r2SCAN+rVV10 with HSE06 band edges predicts that a substitutional Zr impurity at the Sc site (Zr_Sc) in BaAgScSe3 [P2_1/m] has a ZPL (h⁺ capture at q = 0) of 1.21 eV, a structural relaxation energy after a defect of charge 0 captures a hole of 0.25 eV, a mean phonon energy of the q → q + 1 hole-capture transition with q = 0 of 22 meV, a lower bound on the HR factor for hole capture at charge 0 of 11.2, a classical hole capture barrier from the configuration coordinate diagram (initial charge 0) of 0.92 eV and a free-to-bound emission peak (radiative hole capture, initial q = 0) of 0.96 eV.

r2SCAN+rVV10 with HSE06 band edges predicts that interstitial Sr in SrMg2As2 [P-3m1] (remark: further charges may be stable) has a double donor level (+2/+1) above Ev of 1.83 eV, a double donor level (+2/+1) below Ec of 0.12 eV, a donor level (+1/0) above Ev of 1.92 eV and a donor level (+1/0) below Ec of 0.03 eV.

r2SCAN with HSE06 band edges predicts that N on As's site in skutterudite CoAs3 [Im-3] (in the growth that favours it most) has a formation energy (EF = Eg/2) of 3.74 eV.

r2SCAN with HSE06 band edges predicts that a N self-interstitial (N_i) in Sr5Ti2N6 [C2/c] has a luminescence band width at 300 K for capture of a hole by the defect with charge -1 of 0.54 eV.

DFT-r2SCAN gives a (0001) slab of Rb2NbF6 [P-3m1] (Rb-terminated, with 3 F beneath) an isotropic surface stress f (tensile positive) of 0.0 N/m.

r2SCAN with HSE06 band edges gives Be on B's site in CuBSe2 [Pna21] (in the growth that favours it most) a formation energy at the VBM for charge state 0 of 0.43 eV and a formation energy at the VBM for charge state -1 of 0.50 eV.

r2SCAN+rVV10 with HSE06 band edges predicts that interstitial Ti in Ba4TiSb4 [P42/nmc] (in the growth that favours it most) has a formation energy (EF = Eg/2) of 1.46 eV.

DD-RSH-CAM predicts that antisite S on the Bi sublattice (S_Bi) in Bi2Se2S [Pnma] (Wyck. 4c, x/a = 0.01, y/b = 0.25, z/c = 0.17) has a transition level (+1/−1) above Ev of 0.62 eV and a transition level (+1/−1) below Ec of 0.85 eV.

DFT-r2SCAN predicts that a (100) slab of Ce3Ga [Pm-3m] (terminated by a half-occupied layer of Ce, with CeGa beneath) has a magnetic moment within the atomic spheres of the uppermost Ce atoms of 0.95 μ_B.

r2SCAN+U gives a (001) slab of brannerite-type MnV2O6 (O-terminated, with V beneath) an isotropic surface stress f (tensile positive) of 3.7 N/m.

DFT-r2SCAN gives the (011) surface of ScNiRu [Imma] (ending in Sc over Ru) a workfunction of 3.7 eV.

DFT-r2SCAN predicts that a neutral Zr vacancy in Zr2Se [Pnnm] (site 4g at 0.3 0.7 0, Zr-rich) has an E_f (unrelaxed) of 1.59 eV and a change in total magnetic moment of 0.0 μ_B.